{"compound": "the second transition state in the aqueous cleavage of the Si-N bond of Si(NH2)3-N(CH3)SiH3 (a cluster model of SiCN) by acid hydrolysis with H3O⁺", "system": "3 further explicit waters, etchant at 1 mol/L, associative path; at this point: H transfer", "method": "B3LYP-D4/C-PCM", "length of the Si–N bond to the leaving group [Å]": 1.779, "imaginary frequency (absolute value) [cm^-1]": 389}
{"compound": "AlMe2Cl adsorbed on a free monolayer of MoS2", "system": "coverage 0.72 per nm², intact", "method": "rev-vdW-DF2//r2SCAN+rVV10", "remark": "not checked against measurements", "adsorption energy referenced to ½ [Me2AlCl]2 [eV]": 0.10}
{"compound": "bare Mo(110) versus amorphous Al2O3 with 7.2 OH per nm²", "system": "initial uptake of (cyclopentadienyl)indium with no inhibitor, precursor at 10 Pa", "method": "transition-state theory on optB88-vdW//r2SCAN+rVV10 (no better than guessing on published processes)", "remark": "r2SCAN+rVV10 missed its lab check on sticking probabilities; first steps on ideal surfaces, not a film's selectivity; one patch of a glass that a learned potential made; the slab has a lower form; this approach missed its lab check on selectivity; uptake on Mo(110) may be too high", "log10(R_Mo(110)/R_Al2O3) for uptake at 150 °C": 0.3, "log10(R_Mo(110)/R_Al2O3) for uptake at 250 °C": 0.8, "log10(R_Mo(110)/R_Al2O3) for uptake at 350 °C": 1.2}
{"compound": "rhodium silicide (RhSi)", "space_group": "#198", "system": "freestanding 1.15-nm-diameter nanowire oriented along the [100] direction, 38-atom Rh19Si19 repeat unit", "method": "RPBE on rescaled r2SCAN geometries", "remark": "not checked against measurements", "excess energy with respect to bulk at 0 K [eV atom⁻¹]": 0.408, "energy relative to bulk, normalised to the nominal surface area (T = 0 K) [J/m2]": 1.43}
{"compound": "vitreous SrTiO3", "system": "reaction Sr-O + H2O → Sr-OH + H-O of one molecule with one Sr-O bond, at a representative 2.65 Å Sr–O bond, with the attacked Sr coordinated by 7 O, and the leaving O by 1 Ti and 3 Sr at 101°, 116° and 125° to that bond", "method": "r2SCAN+rVV10", "remark": "a learned potential made the glass; other bonds change too", "ZPE correction to the energy of the reactant complex (relative to the isolated molecule and pristine glass) [eV]": 0.08, "ZPVE contribution to the reaction energy ΔE_r (w.r.t. the gas-phase reactant and guest-free glass) [eV]": 0.10}
{"compound": "gas-phase dissociation SnCl2(py) → SnCl(py) + Cl", "system": "py: pyridine", "method": "PBE0-D3(BJ)//ωB97X-D3(BJ)", "remark": "not checked against measurements", "bond dissociation energy at 0 K [eV]": 4.02}
{"compound": "reduced-density amorphous InGaZnO4 (ρ = 5.24 g cm⁻³)", "system": "Ga atom (bonded to 4 O; 3.81 Å from the defect) at an O vacancy holding one H (charge -1; as H on metal; the missing O was bonded to 1 In, 1 Ga and 1 Zn; nearest metals Zn at 1.5 Å, Ga at 1.9 Å, In at 2.2 Å, Zn at 2.7 Å and In at 3.1 Å)", "method": "r²SCAN", "remark": "such values missed their lab check; a learned potential made the glass; metals trap two of the electrons, and in HSE06 such forms are almost never as stable as charge +1", "quadrupole interaction constant C_Q of the ⁷¹Ga nucleus [MHz]": 15.5, "quadrupolar asymmetry parameter η_Q": 0.44}
{"compound": "gas-phase ligand exchange MoCp(CO)2(NO) + AlH3 → MoH(CO)2(NO) + AlH2Cp", "method": "PW6B95-D3(BJ)//ωB97X-D3(BJ)", "remark": "not checked against measurements; one step's saddle wasn't found in DFT", "singlet TS enthalpy at 298 K with respect to the isolated reactants (step 1 of 2) [kJ mol⁻¹]": 21.4}